Computed values

Interstitial O diffusion in ditantalum nitride [P-31m] was studied in RPBE on rescaled r2SCAN geometries (remark: not checked against measurements), where its migration barrier for 3D diffusion without ZPE correction equals 1.80 eV and its ZPE-corrected 3D migration barrier (ZPE from r2SCAN) equals 1.81 eV.
Within PBEsol on rescaled r2SCAN geometries, C migration by the interstitial mechanism in TaN [P-6m2] (at rest C takes a site of N and pushes that atom out) (remark: not checked against measurements; a lower path may have been missed) is found to have a migration barrier for 3D diffusion without ZPE correction of 3.09 eV and a ZPE-corrected 3D migration barrier (ZPE from r2SCAN) of 3.03 eV.